DFT results

* α-germanium monotelluride in R3m, No. 160, Si_Ge: r2SCAN+rVV10 with HSE06 band edges (remark: this method missed its lab check) only stable charge 0.00 e
* CuAu-ordered Ga0.5Al0.5As in P-4m2, No. 115, Gd_Ga, atomically ordered alloy: r2SCAN with HSE06 band edges only stable charge 0.00 e
* zinc-blende AlAs in F-43m, N on As's site: HSE only stable charge 0.00 e
* rhombohedral antimony tritelluride, As_Sb: r2SCAN+rVV10 with HSE06 band edges (remark: this method missed its lab check) only stable charge 0.00 e
* zinc-blende InAs in F-43m, Fe on In's site: r2SCAN+rVV10 with HSE06 band edges (remark: this method missed its lab check) only stable charge 0.00 e
* alpha-stannous oxide, Ar_i: HSE (remark: a lower state may be missing; this method missed its lab check) only stable charge 0.00 e
* wurtzite zinc(II) oxide in P63mc, No. 186, Mg_Zn: HSE only stable charge 0.00 e
* B3 aluminum antimonide, In_Al: DD-RSH-CAM only stable charge 0.00 e